Calculated properties

crystal  case  theory  remark  result
slab model of the orthorhombic Pca21 Hf₀.₅Zr₀.₅O₂ (001) surface (free-standing, 6 cation layers)  polar axis c, Hf and Zr in alternate planes, with 2 HF taken up on each face per 26 Å² cell, faces named by its polarization as cut  one-shot HSE06 on r2SCAN+rVV10 orbitals and geometries  not checked against measurements; the film left that phase as it relaxed, and what it became depends on the search  excess energy per surface area (mean of both faces, relative to the crystal and free HF at 0 K) -1.086 J/m²; energy relative to the bulk monoclinic (P21/c) phase and free HF at 0 K -231.9 meV per cation
slab model of the orthorhombic Pca21 HfO₂ (011) surface (free-standing, 8 cation layers)  polar axis c, in-plane lattice relaxed, with areas as cut, bare, faces named by its polarization as cut  one-shot HSE06 on r2SCAN+rVV10 orbitals and geometries  not checked against measurements; the film left that phase as it relaxed, and what it became depends on the search  excess energy per surface area (mean of both faces, relative to the crystal) 0.970 J/m²; energy relative to the bulk monoclinic (P21/c) phase 353.0 meV per cation
a free-standing (111) film of 5 cation layers cut from polar orthorhombic (Pca21) ZrO2  polar axis c, with 3 NH3 taken up on each face per 46 Å² cell  r2SCAN on r2SCAN+rVV10 geometries  not checked against measurements; includes the effect of the field from its faces' net charge  excess energy per surface area (mean of both faces, relative to the crystal and free NH3 at 0 K) 0.430 J/m²; energy relative to the bulk monoclinic (P21/c) phase and free NH3 at 0 K 172.9 meV per cation; energy change from the bare film (per NH3 taken up, negative if favorable) -0.874 eV